[r²SCAN+U] ZnNi4O5 in R-3m: G-modulus = 97.9 GPa, Young's modulus E = 254 GPa
[r²SCAN+rVV10] ordered SnSe0.5S0.5 in Pmc2_1: G-modulus = 21 GPa, Young's modulus E = 51 GPa
[r2SCAN] Be5PtTe6 in P4_2/mmc: G-modulus = 32 GPa, Young's modulus E = 82 GPa
[r²SCAN+rVV10] ordered SnAs0.25P0.75 in R-3: G-modulus = 14 GPa, Young's modulus E = 34 GPa
[r²SCAN+rVV10] W2Re4B3 in Ima2: G-modulus = 185 GPa, Young's modulus E = 479 GPa
[r2SCAN] ordered Hf0.5Ti0.5Os in Fm-3m: G-modulus = 130 GPa, Young's modulus E = 332 GPa
[r2SCAN] Sc2NbB5 in Cmcm: G-modulus = 209 GPa, Young's modulus E = 476 GPa
[r²SCAN+rVV10] ZrRuOsSn in F-43m: G-modulus = 122 GPa, Young's modulus E = 310 GPa
[PBEsol] Zr2Ti2Nb5Pb in P4/mmm: G-modulus = 28 GPa, Young's modulus E = 80 GPa
[r2SCAN] ScTa2N3 in P63/mmc: G-modulus = 224 GPa, Young's modulus E = 544 GPa
[r²SCAN+U+rVV10] Cu(CO)(PF6) in P2_13: G-modulus = 3 GPa, Young's modulus E = 8 GPa
[r2SCAN] Nb2V3Ge in P6_3/mmc: G-modulus = 68 GPa, Young's modulus E = 183 GPa
[r2SCAN] Sc2WC3 in Immm: G-modulus = 178 GPa, Young's modulus E = 426 GPa
[r2SCAN] TaOBr3 in P4_2/mnm: G-modulus = 12 GPa, Young's modulus E = 30 GPa
[r²SCAN+D4] Y5N3F4 in C2/m: G-modulus = 70 GPa, Young's modulus E = 177 GPa
[r²SCAN+U] Ba2UO5 in Pnma: G-modulus = 36 GPa, Young's modulus E = 93 GPa